First-principles data

* amorphous indium zinc oxide with an atomic In:Zn ratio of 1:1, O atom (bonded to 2 In and 2 Zn; 2.76 Å from the defect) at an O vacancy with one H 3.6 Å away (charge -1; as H on metal; the missing O was bonded to 1 In and 3 Zn; the metals nearest to the vacant site are In at 2.0 Å, Zn at 2.1 Å, In at 2.4 Å, In at 2.6 Å and Zn at 3.1 Å): r²SCAN (remark: not checked against measurements; a learned potential made the glass; it may ionize in a larger cell; metals trap two of the electrons, and in HSE06 such forms are almost never as stable as charge +1; without the cell's charged background, about 0.2 eV higher per unit of positive charge; with the core hole its sign may differ) initial-state O 1s core-level binding energy shift relative to the O average in the defect-free film 0.23 eV, initial-state ΔBE(O 1s) vs. the same atom without the defect 0.01 eV
* pristine α-Al₂O₃(0001), band of the symmetric Si-C stretch of CH3 bonded to Si (mixed with the Al-O stretch of O bonded to three Al and Si; one mode per cell) at the reacting site after the step SiMe3Cl → SiMe3* + Cl*, cell area 1.4 nm²: r2SCAN+rVV10 (remark: other bonds also changed, which the equation doesn't show; the product may have lower forms) mean bond distance of the stretching bonds 1.884 angstrom, Cartesian spring constant between the bonded atoms along the internuclear axis 13.7 eV/Å²